Calculated properties

With CCSD(T)//ωB97X-D3(BJ), we obtain for the gas-phase proton-transfer reaction WOF₄ + CH₃CH₂OH → WO(CH₃CH₂O)F₃ + HF (remark: the same calculation in ωB97M-V missed its lab check on transition metals' reaction enthalpies) an enthalpy of reaction at 298 K of -7.9 kJ/mol.
With one-shot HSE06 on r2SCAN+rVV10 orbitals and geometries, we obtain for an M-phase (P21/c) ZrO₂ (111) film with 6 layers of metal ions and vacuum on both sides (bare, doped with 1 Ti for Zr per 49 Å² cell, dopants in the outermost cation layer) (remark: not checked against measurements) a ΔE_sol (host + rutile TiO₂ → doped host + monoclinic ZrO₂) of 0.023 eV per Ti.
With rev-vdW-DF2//r2SCAN+rVV10, we obtain for the reaction GeH4(g) + H* → GeH3* + H2(g) (exchange with a surface group; the molecule's Ge atom gives one of its own H atoms to the leaving group, and takes the surface's) at a surface Sn atom next to Ge on H-covered Ge(001)-2×1 (2.56 nm² cell) (remark: not checked against measurements) an activation energy from the adsorbed state of 1.93 eV, a TS energy vs. separated reactants of 1.75 eV and a ΔE‡_overall, largest rise from any state to a subsequent one, desorption step included of 1.93 eV.
Calculations on the band of the Si-H stretch of SiH2 bonded to C and Si (2 modes per cell) at the reacting site after the step SiH3CH3(g) → SiH2CH3* + H* (at the two atoms of one dimer (bare Si and bare Si)) on clean (001) surface of Si₀.₂₅Ge₀.₇₅, 2×1-reconstructed (2.5 nm² cell) with r2SCAN+rVV10 (remark: the product may have lower forms) yield a harmonic freq. (intensity-weighted avg.) of 2176 1/cm, a 0→1 transition wavenumber (Morse oscillator estimate) of 2097 1/cm and a harmonic frequency with H replaced by D of 1564 1/cm.
Calculations on interstitial Cl in Au (Fm-3m) (another low site, Cl next to 6 Au, 2.06 Å from the nearest ideal Au site) with DFT-r2SCAN yield a nearest Cl–Au separation of 2.55 angstrom.
Calculations on the sixth transition state in the aqueous cleavage of the Ge-O bond of Ge(OH)F2-OGe(OH)3 (a cluster model of GeO2) by HF2⁻ (3 further explicit waters, etchant at 1 mol/L, associative path; at this point: Ge-O breaks) with B3LYP-D4/C-PCM yield a germanium–oxygen separation along the bond to the leaving group of 3.138 angstrom and an absolute value of the imaginary frequency of 41 1/cm.
With harmonic transition-state theory on optB88-vdW//rev-vdW-DF2, we obtain for Al(acac)(ads) → Al(ads) + acac(ads) on RuAl(110) with mixed Al/Ru termination (acac: acetylacetonate) (remark: the same calculation in rev-vdW-DF2 missed its lab check on barriers; a much lower path may exist; DFT didn't follow the whole path) a log10 of the forward rate constant in s⁻¹ at 200 °C of -2.0, a log10 of the forward rate constant in s⁻¹ at 300 °C of 0.3, a log10 of the forward rate constant in s⁻¹ at 400 °C of 1.9 and a log10 of the backward rate constant in site⁻¹ s⁻¹ at 300 °C and unit coverages of 7.1.
With DFT-HSE06, we obtain for a nearest-neighbor C_Si–Al_Si pair in 3C-SiC (F4̄3m, #216) (3C polytype, charge 0, spin 1/2, about Cs symmetry, nucleus: C with 3 Si at 1.85 to 1.87 Å and 1 Al at 1.95 Å, 3.27 Å from the atom with the most spin, mean of 2 alike) a ¹³C Fermi contact term a of 7.59 MHz, a dipolar ¹³C hyperfine coupling constant T (A∥ = a_iso + 2T) of 5.87 MHz, a net unpaired spin inside the atomic Voronoi polyhedron of 0.053 electrons, a net s-electron spin within the atom's projector augmented-wave sphere of 0.002 electrons and a local p-channel spin population (PAW-sphere projection) of 0.032 electrons.
Calculations on isolated Nb atom on defective free-standing ML InSe (one V_Se, upper face) with r2SCAN+rVV10 (remark: this method missed its lab check; the highest hop lies on one face, not in the crossing) yield a transition-state energy for penetration relative to the free atom of -2.18 eV, a ΔE_TS for passing through the sheet (ref. bulk Nb) of 4.58 eV and an energy relative to an adatom on the pristine sheet at the transition state for passing through of 0.19 eV.
Calculations on a nearest-neighbor V_Ga–O_P pair in GaP (gallium phosphide) (charge -2, atom: O with 3 Ga at 1.99 Å, part of the defect) with PBEsol ΔSCF on r2SCAN geometries (remark: such values missed their lab check; one k-point can split like atoms by about 0.3 eV) yield an O 1s core-level binding energy shift relative to substitutional O on the P site in charge state +1 of -0.77 eV.
With B3LYP-D4/C-PCM with no outer waters, we obtain for [Cr(C₆H₆O₇)(H₂O)₄]+ in aqueous media (octahedral, quartet, ligand bound by 1 alcohol O and 1 carboxyl O, protonated at carboxyl O ×2; ligand, in any protonation state: citrate) an O-H bond distance (most positive H) of 0.973 angstrom, an E_ZPE of 613.0 kJ/mol and a Cr coordination number of 6.
Calculations on the band of the bend of CH bonded to two C and Hf (the 5th highest in wavenumber of 6 such; 2 modes per cell) at the reacting site after the step HfCp(NMe2)3 → Hf(C5H5)(NMe2)2* + NMe2* on bare Si(100), with buckled dimers (p(2×2)) (1.2 nm² cell) with rev-vdW-DF2 (remark: not checked against measurements; the product may have lower forms) yield an IR intensity per cell with the field normal to the surface of 0.0 km/mol.
With PBEsol on HSE06 geometries, we obtain for a nearest-neighbor F_O–C_O pair in sapphire (Al₂O₃) (charge 0, spin 1/2, about C1 symmetry, nucleus: O with 4 Al at 1.82 to 1.98 Å, 2.78 Å from the atom with the most spin) an a_iso(¹⁷O) of -22.6 MHz, an anisotropic ¹⁷O hyperfine coupling constant b (A∥ = a + 2b) of -5.67 MHz, an e²qQ/h for ¹⁷O of 2.07 MHz and a net unpaired spin inside the atomic Voronoi polyhedron of 0.040 electrons.
With DFT-r2SCAN, we obtain for an In atom (bonded to 6 O at 2.09 to 2.35 Å) in amorphous indium-zinc oxide (5:1 In:Zn) (defect-free, quenched sample 3) (remark: such values missed their lab check, which had only other elements; a learned potential made the glass) a ¹¹⁵In quadrupolar coupling constant C_Q of 195 MHz and an EFG tensor asymmetry of 0.74.
With optB88-vdW//rev-vdW-DF2, we obtain for the reaction SiH3CH3* → CH3* + SiH3* on Si-terminated CoSi2(111) precovered with 2.7 Me-amd per nm² (1.49 nm² cell, Me-amd: N,N'-dimethylacetamidinate) (remark: the same calculation in rev-vdW-DF2 missed its lab check on clean surfaces' barriers; the layer rearranges into a lower form than its reference; the layer has a lower arrangement that the search missed; counts from the reactant's rearranged layer; the top may be too high, as its layer is in a higher form than the reactant's; the barrier may be too low, as DFT didn't follow the whole path) an E_TS − E_IS, with the adsorbed reactant as initial state of 2.24 eV.
Calculations on a Zn atom (in C2H5Zn; bonded to C, and to 2 O of the surface) of the adsorbed product of the step O-H* + ZnEt2 → O-ZnEt* + C2H6 on bixbyite (Ia-3) Y₂O₃ with a hydroxylated (111) face carrying bridging OH at an areal density of 3.1 nm⁻² (coverage 0.52 per nm²) with PBEsol ΔSCF on r2SCAN+rVV10 geometries (remark: not checked against measurements; the product may have lower forms) yield a chemical shift of the Zn 2p3/2 binding energy relative to Zn bonded to 2 C in gaseous ZnEt2 of -2.49 eV.
Calculations on an Ag_Ga center in GaN (gallium nitride) (charge -1, spin 1/2, about C3v symmetry, nucleus: N with 4 Ga at 1.96 Å, 5.35 Å from the atom with the most spin) with r2SCAN on HSE06 geometries (remark: in a test radical the isotropic part was over 25% off the all-electron value) yield a ¹⁴N isotropic hyperfine coupling constant of 5.81 MHz and a dipolar hyperfine coupling T of ¹⁴N (A∥ = A_iso + 2T) of 0.45 MHz.
With DFT-PBEsol, we obtain for Cd-doped BaZrO₃ perovskite (1 Cd replacing Ba per 8 f.u.) (stress-free, space group Pm, pseudocubic axes a ≤ b ≤ c) (remark: not checked against measurements; the cell is polar, so this may be a frozen ferroelectric's response; includes local shifts around the defects) a P_ionic from formal oxidation states of 10.4 μC/cm2.
With harmonic transition-state theory on optB88-vdW//rev-vdW-DF2, we obtain for the reaction CH3OH* → CH3* + OH* on Mo(321) precovered with 1.8 acac per nm² (1.67 nm² cell, acac: acetylacetonate) (remark: the same calculation in rev-vdW-DF2 missed its lab check on clean surfaces' barriers; the layer has a lower arrangement that the search missed; the program warned about an electronic state) a log10 of the forward rate constant in s⁻¹ at 200 °C of 5.9, a log10 of the forward rate constant in s⁻¹ at 300 °C of 7.3, a log10 of the forward rate constant in s⁻¹ at 400 °C of 8.2 and a log10 of the backward rate constant in site⁻¹ s⁻¹ at 300 °C and unit coverages of -12.8.
Calculations on the reaction OH* + AcOH → OAc* + H2O (surface group's replacement) on hydroxylated wurtzite ZnO(0001), with 5.6 bridging OH per nm² (1.08 nm² cell) with ωB97M-V//r2SCAN+rVV10 (remark: not checked against measurements; no saddle was found; the polar slab has an unscreened field; the product isn't quite the equation's) yield a ΔE‡_overall, largest rise from any state to a subsequent one, desorption step included of 1.10 eV.
Calculations on a nearest-neighbor Ga_In–C_O pair in cubic In₂O₃ (charge +2, C1 symmetry, further mode above the host's phonon bands: the only one, largest on an O with 1 Ga and 3 In as neighbours) with DFT-r2SCAN yield a wave number within the harmonic approximation of 649 1/cm.
Calculations on the aqueous-phase reaction of NH₂O⁻ with SiF₃-SiH₃ (Si cluster model) that breaks the Si-Si bond (3 further explicit waters, etchant at 1 mol/L, associative path) with r2SCAN-D4/SMD//B3LYP-D4 (remark: this method missed its lab check; no saddle was found, so a constrained structure stands in for it) yield a G_rel of the 1st TS (forming Si–N bond, 25 °C, zero at separated reactants) of 38.7 kJ/mol.
With DFT-r2SCAN, we obtain for a Ga atom (bonded to 5 O at 1.83 to 2.21 Å) in amorphous indium-gallium oxide (1:2 In:Ga) (defect-free, quenched sample 8) (remark: such values missed their lab check; a learned potential made the glass) a gallium-71 quadrupolar coupling C_Q of 19.1 MHz and an EFG tensor asymmetry of 0.49.
Calculations on the gas-phase ligand exchange Pt(CH₃)₂(cod) + TiCl₄ ⟶ Pt(CH₃)Cl(cod) + Ti(CH₃)Cl₃ (cod: 1,5-cyclooctadiene) with transition-state theory with Eckart tunneling on ωB97M-V//ωB97X-D3(BJ) (remark: not checked against measurements) yield a log10 of the per-collision reaction probability at 100 °C in the high-pressure limit of -15.4, a log10 of the per-collision reaction probability at 200 °C in the high-pressure limit of -13.6, a log10 of the per-collision reaction probability at 300 °C in the high-pressure limit of -12.4 and a log10 of the per-collision reaction probability at 400 °C in the high-pressure limit of -11.5.